- NiRh4Cu (space group P4/mmm): r2SCAN mean Bader effective charge Q_B of Ni 0.18 e, mean Bader effective charge Q_B of Rh -0.09 e, mean Bader effective charge Q_B of Cu 0.18 e
- K3CoCl5 (space group I4/mcm, No. 140): r2SCAN+U+rVV10 mean Bader effective charge Q_B of K 0.87 e, mean Bader effective charge Q_B of Co 1.20 e, mean Bader effective charge Q_B of Cl -0.76 e
- BaSrMg2 (space group P4/mmm, No. 123): r2SCAN mean Bader effective charge Q_B of Ba 0.86 e, mean Bader effective charge Q_B of Sr 1.15 e, mean Bader effective charge Q_B of Mg -1.00 e
- Pd4SnSb (space group Pnma, No. 62): r2SCAN mean Bader effective charge Q_B of Pd -0.30 e, mean Bader effective charge Q_B of Sn 0.67 e, mean Bader effective charge Q_B of Sb 0.51 e
- LaCu4Ga (space group Cmmm, No. 65): r2SCAN mean Bader effective charge Q_B of La 1.46 e, mean Bader effective charge Q_B of Cu -0.31 e, mean Bader effective charge Q_B of Ga -0.20 e
- Pd3Pt6Ag (space group P-3m1, No. 164): r2SCAN mean Bader effective charge Q_B of Pd 0.11 e, mean Bader effective charge Q_B of Pt -0.09 e, mean Bader effective charge Q_B of Ag 0.22 e
- CoRh3 (space group Pm-3m, No. 221): r2SCAN mean Bader effective charge Q_B of Co 0.51 e, mean Bader effective charge Q_B of Rh -0.17 e
- TbPdGe (space group Imm2, No. 44): r2SCAN mean Bader effective charge Q_B of Tb 1.62 e, mean Bader effective charge Q_B of Pd -0.98 e, mean Bader effective charge Q_B of Ge -0.64 e